Simulation summary

## RbIrTe₂ (space group P6₃/mmc), on the lattice of CsIrTe2
LDA results
calculated smallest direct gap: 0.760 eV

## Mg₂Cd₄S₃Se₃ (space group Cm)
HISS results
calculated smallest direct gap: 1.887 eV

## zinc-blende BeS, -2% uniaxial strain along [110]
HSE12s results
calculated smallest direct gap: 6.703 eV

## Ba2SrCaO4 (space group P2/m), +3.6% shear strain between [100] and [010]
HSE results
calculated smallest direct gap: 3.592 eV